Simulation summary

Formula  Functional  Result
CuPN₂(101) [I-42d]/iron(II) fluoride (001) [P4₂/mnm] heterointerface  r2SCAN+rVV10 with HSE06 band edges  valence-band offset (CuPN₂ minus FeF₂) 0.00 eV; conduction-band offset (CuPN₂ minus FeF₂) -0.43 eV
gallium nitride (110) [F-43m]/zinc metastannate (11-20) [R3c] heterointerface  r2SCAN+rVV10 with HSE06 band edges  valence-band offset (GaN minus ZnSnO₃) 0.95 eV; conduction-band offset (GaN minus ZnSnO₃) 0.81 eV
trivanadium silicide on a silicon(110) substrate, with segregated Zn  r2SCAN  interface energy per unit area 0.76 J/m²
P4/mmm MnPt(001) on Amm2 BaTiO3(100)  r2SCAN+rVV10  shortest nearest-neighbor distance across the interface 1.96 Å; interface dipole potential 0.11 eV